Crystal  Symmetry  Functional  Colour CIELAB (L*)  Colour CIELAB (a*)  Colour CIELAB (b*)  Colour CIELAB (C*)
Y₃RhZn₂  Cmmm, #65  r²SCAN  72  5  2  5
Sr3Cu2Sb4  C2/m  r2SCAN+rVV10  73  4  1  4
CaLaInGa  F4̄3m, #216  r²SCAN  86  -4  0.00  4
LaMg₂Al₉  R3̄m, #166  r²SCAN  90  0.00  0.00  0.00
Hf₂CrNi  P4/mmm, #123  r²SCAN  75  3  3  4
Sr2Ir3Al9  Cmcm  r²SCAN  71  -1  -4  4
SrAlSn₂  P2₁/m, #11  r²SCAN  77  -1  -6  6
LaAl₆  P4/nbm, #125  r²SCAN  85  -1  -6  6
TiPtCu₂Zn  P2₁/m, #11  r²SCAN  78  2  3  4
NbCo₄Ga₃  R3̄m, #166  r²SCAN  77  1  -4  4
Ba₂Pt₄Ga₃Si  P4̄m2, #115  r²SCAN  82  -3  16  16
MoNiGa  Imma  r²SCAN  81  1  2  2
ScHfAl2  Cmmm  r²SCAN  77  1  3  3
Y3PdIn2Al3  P-62m  r²SCAN  77  -2  2  3
Y2PdAl3  P63/mmc  r²SCAN  78  -3  7  8
α-tungsten monoboride  I4₁/amd, #141  r²SCAN  83  -2  0.00  2
ScMg₂Pd  F4̄3m, #216  r²SCAN  74  1  3  3
Sr₃Cu₄Ge₄  Immm, #71  r²SCAN  73  -2  9  9
Hf₄Rh₇Si₆  Im3̄m, #229  r²SCAN  77  6  -1  6
Pt₈Cu₂In  C2/m, #12  r²SCAN  86  0.00  4  4
Hf₂W₃Si₄  P2₁/c, #14  r²SCAN  77  2  7  7
HoMn₂Si₂  I4/mmm, #139  r²SCAN  74  3  0.00  3
Li2IrIn  F-43m  r²SCAN  84  1  6  6
SrBiSb  P2₁/m, #11  r2SCAN+rVV10  78  2  4  4
Y3IrPt2In2Sn  Amm2  r²SCAN  74  -1  -2  2
TaV₅Mo₂  I4/mmm, #139  r²SCAN  80  -1  3  3
Ca₂GaAl₂  C2/m, #12  r²SCAN  80  -2  -2  3
Zr₂AuC  Cmcm, #63  r²SCAN  73  1  2  3
Mg₂TiPd₃  Cmmm, #65  r²SCAN  79  -4  9  10
Mg2PdIn8  P4/mmm  r²SCAN  94  0.00  0.00  0.00
La₃Rh₈Pd  R3̄m, #166  r²SCAN  83  1  5  5
Zr₄AgIn  Cmmm, #65  r²SCAN  79  1  -2  3